DFT results

1. AuYBaTe2Se in Cmcm, 197Au Mössbauer effect: r2SCAN+rVV10 quadrupole splitting (QS) at the Au site -0.57 mm/s, main component V_zz of the EFG tensor at Au -5.19 ×10²¹ V/m², EFG asymmetry parameter η at the Au site 0.48
2. Ti3RhIr2Ga3 in P-62m, 193Ir Mössbauer spectrum: r²SCAN quadrupole splitting (QS) at the Ir site 3.49 mm/s, main component V_zz of the EFG tensor at Ir 22.6 ×10²¹ V/m², EFG asymmetry parameter η at the Ir site 0.00
3. NbFeNi2 in I4/mmm: r2SCAN+SOC m_orb(Nb) for M ∥ c -0.001 μ_B, μ_orb of Nb (spins ∥ a) -0.002 μ_B, μ_orb of Fe (spins ∥ a) 0.047 μ_B
4. ordered Hg0.5Zn0.5Se in P-4m2: r2SCAN+rVV10 root-mean-square displacement of Hg along one axis at 298 K 0.177 Å, root-mean-square displacement of Zn along one axis at 298 K 0.133 Å, root-mean-square displacement of Se along one axis at 298 K 0.124 Å
5. TiGeTe6 in C2/m, negative charge carriers (e⁻): HSE06+SOC thermoelectric power at 600 K and a carrier density of 1e+21 cm⁻³ -60 uV/K
6. F-43m BAs(110) on P-43m Cu3TaSe4(110): r2SCAN+rVV10 with HSE06 band edges valence-band edge of BAs above that of Cu3TaSe4 0.64 eV, conduction-band edge of BAs above that of Cu3TaSe4 0.00 eV
7. platinum(110)/lead iodide monolayer contact: r2SCAN+rVV10 with HSE06 band edges (remark: the sheet didn't stay whole; this method failed a lab check: a barrier's change between two contacts, against spectra) E_c − E_F at the interface 0.722 eV
8. indium phosphate (011) [Cmcm]/rubidium iodide (100) [Fm-3m]: r2SCAN+rVV10 interface separation energy 0.43 J/m2
9. beta-strontium cyanamide in R-3m, calculated at 300 K: r²SCAN median mean free path of heat-carrying phonons 37 nm, median τ of heat-carrying phonons 12 ps
10. Pd3Rh3V2 in Pmmm: r2SCAN+SOC magnetocrystalline anisotropy coefficient 0.20 MJ/m³, magnetocrystalline anisotropy (MCA) 0.046 meV per magnetic atom
11. Ir2NiScB in P4/mmm: r²SCAN main component V_zz of the EFG tensor at Ir -19.1 ×10²¹ V/m², EFG asymmetry parameter η at the Ir site 0.65, magnitude of the Ir quadrupole coupling constant 377 MHz, max. NQR freq. (Ir) 201 MHz
12. LaFeAsO in P4/nmm, (113) surface, ending in Fe2As1.5 (out of Fe2As2) over La, from the bulk band edges: HSE06 surface electron affinity χ 2.97 eV